- SnBa3Se3S in R3m, No. 160: DFT (r2SCAN) ΔH_f -1.92 eV per atom
- SnPd6MgB in F-43m, No. 216: DFT (PBEsol) direction-averaged CLTE (PBEsol, full QHA, T = 300 K) 13.2 ppm/K, PBEsol percentage of the other modes' thermal expansion cancelled at 300 K by phonons that stiffen on expansion 0.0 %
- Ga3Sc2Y3O12 in Ia-3d, No. 230: r2SCAN, of the electrons alone, at long wavelengths refraction index 1.975, optical birefringence 0.000; vs measured: refractive index = 1.92 (garnet, at 1064 nm)
- 1T-Sc2CCl2: GW (G0W0 from r2SCAN) theoretical electronic band gap 1.96 eV